Calculated properties

formula & space group & case & method & remark & result \\
\hline
Ag2 Zn1 & I4/mmm & (100)-plane biaxial strain: +2.4%, cell clamped out of plane & optB88-vdW & - & density of states within about 0.2 eV of the Fermi level 0.291 states/eV per atom; mean Fermi velocity 11.58 10⁵ m/s; energy relative to the unstrained cell 10.49 meV/atom; mean in-plane stress, positive in tension 3.681 GPa \\
Al2 As3 Ga3 N2 & R3m & with the lattice vectors of Ga$_3$Al$_2$N$_2$P$_3$ & r²SCAN+D4 & - & density of states within about 0.2 eV of the Fermi level 0.081 states/eV per atom \\
Ni1 Sb1 Sc2 & Amm2 & - & PBEsol & - & density of states within about 0.2 eV of the Fermi level 0.645 states/eV per atom; mean Fermi velocity 2.794 10⁵ m/s; shear modulus (Hill average) 50.11 GPa; Young's modulus (Hill average) 128.2 GPa; Poisson's ratio (Hill average) 0.279; longitudinal speed of sound in a polycrystal 5.329 km/s \\
TiMoCu & P4/nmm & -0.75% biaxial strain in the (100) plane & TASK & - & density of states within about 0.2 eV of the Fermi level 0.456 states/eV per atom \\
La3YO & Pm-3m & - & HSE06 & doubtful & density of states within about 0.2 eV of the Fermi level 0.734 states/eV per atom \\
Cu1 Mg1 Zr2 & P4mm & - & MS-B86bl & - & density of states within about 0.2 eV of the Fermi level 0.585 states/eV per atom; mean Fermi velocity 3.787 10⁵ m/s \\
Ge2 Mg1 Pt1 Sr1 & I-4m2 & under biaxial strain of +0.75% in the (001) plane & PBEsol & - & density of states within about 0.2 eV of the Fermi level 0.344 states/eV per atom; energy relative to the unstrained cell 0.954 meV/atom; mean in-plane stress, positive in tension 0.945 GPa \\
Cd1 Hg3 Rh2 & Cmmm & [010] axis strained by +3%, remaining dimensions unchanged & HISS+SOC & - & density of states within about 0.2 eV of the Fermi level 0.247 states/eV per atom; energy relative to the unstrained cell 7.966 meV/atom; uniaxial stress, positive in tension 4.533 GPa \\
La1 Ru2 Si2 Y1 & P4mm & - & HSE06 & - & density of states within about 0.2 eV of the Fermi level 0.536 states/eV per atom \\
Ge1 Sb1 Sc1 Se4 & R3m & - & LDA & - & density of states within about 0.2 eV of the Fermi level 0.091 states/eV per atom; shear modulus (Hill average) 30.80 GPa; Young's modulus (Hill average) 75.91 GPa; elastic constant C11 99.64 GPa; elastic constant C12 29.51 GPa; elastic constant C13 28.65 GPa \\
Ir1 O2 & P4$_2$/mnm & strained +1.12% in shear between [100] and [001] & r²SCAN+D3(BJ)-ATM & - & density of states within about 0.2 eV of the Fermi level 0.476 states/eV per atom; energy relative to the unstrained cell 0.482 meV/atom; shear stress 1.303 GPa \\
Ir2 Mg1 Y2 & Immm & at 1.5 gigapascals & HSE06 & - & density of states within about 0.2 eV of the Fermi level 0.396 states/eV per atom \\
Ge1 P1 Sr1 & P4/nmm & - & vdW-DF-cx & - & density of states within about 0.2 eV of the Fermi level 0.293 states/eV per atom \\
Cu1 Ni1 P2 & P-3m1 & - & MS2 & - & density of states within about 0.2 eV of the Fermi level 0.306 states/eV per atom; mean Fermi velocity 6.898 10⁵ m/s \\
Pt1 V1 & P2$_1$/m & with the lattice vectors of VNi & LDA & - & density of states within about 0.2 eV of the Fermi level 0.767 states/eV per atom; mean Fermi velocity 3.920 10⁵ m/s \\
Ca1 Ir1 Rh3 Y1 & R3m & - & mBEEF & - & density of states within about 0.2 eV of the Fermi level 0.784 states/eV per atom \\